Computed values

an extra Ru atom in amorphous TaC, relaxed from the largest voids, mean over sites | PBEsol on r²SCAN geometries (remark: the same calculation in r2SCAN missed its lab check; a learned potential made the glass; the glass settled further at some sites; other atoms move most in some hops; single hops understate the barrier to diffusion) | smallest single-jump activation barrier 1.32 eV | saddle-point energy of the lowest-barrier hop relative to bulk Ru 0.80 eV
interstitial Mo in amorphous Ta50C25N25, geometry-optimized from the largest cavities, site average | PBEsol on r²SCAN geometries (remark: the same calculation in r2SCAN missed its lab check; a learned potential made the glass; the glass settled further at some sites; single hops understate the barrier to diffusion) | smallest single-jump activation barrier 2.31 eV | saddle-point energy of the lowest-barrier hop relative to bulk Mo 2.18 eV